HSE06 run on monoclinic zirconium dioxide (space group P2_1/c), Vac_O-Nb_Zr, charge -1, spin 1, on the O site with 4 Zr at a mean 2.21 Å, about C1 symmetry, nucleus: Zr with 6 O at 2.01 to 2.32 Å, 3.3 Å from the atom with the most spin (remark: not checked against measurements) finished: ⁹¹Zr quadrupole coupling constant C_Q = -26.1 MHz, EFG asymmetry parameter η = 0.83
DD-PBE0 on HSE06 geometries run on HfZrO4 (space group Pc), Mg on Hf's site next to W on Hf's site, polar orthorhombic phase, Hf and Zr in alternate (001) planes, charge -2, spin 1, about C1 symmetry, nucleus: Zr with 7 O at 2.07 to 2.31 Å, 3.4 Å from the atom with the most spin (remark: not checked against measurements) finished: ⁹¹Zr quadrupole coupling constant C_Q = -20.7 MHz